{"compound": "magnesium tin antimonide MgSn2Sb2", "space_group": "Cmc21, #36", "system": "(010) facet, 8.6 Å film", "method": "r2SCAN meta-GGA", "ionization energy [eV]": 4.47}
{"compound": "Be3N2", "system": "(10-10) film, about 7 Å thick, with Zn for the outermost Be", "method": "HSE06 hybrid DFT", "ionization energy [eV]": 4.76}
{"compound": "ordered Rb0.8K0.2H", "space_group": "R-3m, #166", "system": "(11-20) facet, 8.3 Å film", "method": "SCAN", "ionization energy [eV]": 3.43}
{"compound": "Ca2Pb", "space_group": "Pnma", "system": "(100) surface, 7.4 Å film", "method": "HSE06 hybrid DFT", "ionization energy [eV]": 3.03}
{"compound": "Sb6STe8", "system": "neutral Te vacancy (site 2 of 3) in a sheet, 30-atom cell", "method": "r²SCAN+D3(BJ)", "remark": "doubtful", "ionization energy [eV]": 5.22}
{"compound": "thallium selenide Tl2Se5", "system": "(010) slab, about 12 Å thick", "method": "HISS+SOC", "ionization energy [eV]": 5.12}
{"compound": "Na2CdSTe", "space_group": "P3m1, #156", "system": "(11-20) facet, 6.8 Å film", "method": "HSE06 hybrid DFT", "ionization energy [eV]": 5.31}
{"compound": "ZrSSe", "space_group": "Pmn21, #31", "system": "2D sheet, 2 layers", "method": "TASK", "ionization energy [eV]": 6.36}
{"compound": "Sr2TeBr2", "space_group": "R-3m, #166", "system": "2D sheet, 2 layers", "method": "HSEsol+SOC", "ionization energy [eV]": 6.16}
{"compound": "cesium thallium zinc antimonide CsTlZn2Sb2", "space_group": "P-3m1, #164", "system": "(11-20) facet, 4.5 Å film", "method": "vdW-DF3-opt1", "ionization energy [eV]": 3.93}
{"compound": "CaZnTeO5", "space_group": "C2/c, #15", "system": "(110) facet, 10.1 Å film", "method": "r2SCAN meta-GGA", "ionization energy [eV]": 6.49}
{"compound": "radium gold oxide Ra2AuO3", "space_group": "Immm, #71", "system": "(010) facet, 8.9 Å film", "method": "r2SCAN meta-GGA", "ionization energy [eV]": 3.23}